amorphous InGaZnO4 of low density (4.75 g/cm³), Ga atom (bonded to 4 O at 1.82 to 1.85 Å), defect-free, quenched sample 2
functional: r2SCAN
remark: such values missed their lab check; a learned potential made the glass
quadrupole interaction constant C_Q of the ⁷¹Ga nucleus: 10.8 MHz
η_Q: 0.55

amorphous In-Ga mixed oxide with a molar In-to-Ga ratio of 1:5, Ga atom (bonded to 4 O; 2.97 Å from the defect) at an O vacancy (charge 0; the missing O was bonded to 1 In and 3 Ga; nearest metals Ga at 1.3 Å, In at 2.2 Å, Ga at 2.4 Å, Ga at 3.0 Å and In at 3.5 Å)
functional: r2SCAN
remark: such values missed their lab check; a learned potential made the glass
quadrupole interaction constant C_Q of the ⁷¹Ga nucleus: 13.4 MHz
η_Q: 0.75

amorphous Ga2O3 (a-Ga2O3), Ga atom (bonded to 5 O; 3.86 Å from the defect) at an O vacancy (charge 0; the missing O was bonded to 3 Ga; nearest metals Ga at 1.6 Å, Ga at 1.6 Å, Ga at 1.9 Å, Ga at 3.4 Å and Ga at 3.5 Å)
functional: HSE06 on r2SCAN geometries
remark: such values missed their lab check; a learned potential made the glass
quadrupole interaction constant C_Q of the ⁷¹Ga nucleus: 25.9 MHz

amorphous Ga-Zn mixed oxide with a molar Ga-to-Zn ratio of 5:1, Ga atom (bonded to 4 O; 3.30 Å from the defect) at an O vacancy holding one H (charge +1; as H on metal; the missing O was bonded to 2 Ga and 1 Zn; nearest metals Ga at 1.9 Å, Ga at 2.0 Å, Ga at 3.2 Å, Ga at 3.3 Å and Zn at 3.5 Å)
functional: LAK on r2SCAN geometries
remark: such values missed their lab check; a learned potential made the glass
quadrupole interaction constant C_Q of the ⁷¹Ga nucleus: -16.5 MHz

a-In–Ga–Zn–O with cation ratio In:Ga:Zn = 1:3:2, Ga atom (bonded to 5 O; 3.39 Å from the defect) (the lower in coupling of 2 such) at interstitial H (charge +1; as a hydroxyl; nearest metals Ga at 2.5 Å, Zn at 2.7 Å, In at 2.8 Å, Ga at 3.4 Å and Ga at 3.4 Å)
functional: HSE06 on r2SCAN geometries
remark: such values missed their lab check; a learned potential made the glass
quadrupole interaction constant C_Q of the ⁷¹Ga nucleus: -19.6 MHz